Crystal	Case	Method	Remark	Energy change on segregation from the lowest-energy site in bulk Mo (negative if energetically favourable) [eV]
Mg diffusion along the coincidence interface of Mo(001) with TiN(001)	lattices matched 8:9 by surface cells, in-plane rotation 45°, TiN lattice strained to fit by -0.7% and -0.7%	RPBE	the same calculation in r2SCAN missed its lab check; an idealized interface	-0.74
grain-boundary diffusion of H in the bcc Mo Σ13 (510)[001] symmetric tilt boundary	-	RPBE	the same calculation in r2SCAN missed its lab check	-0.94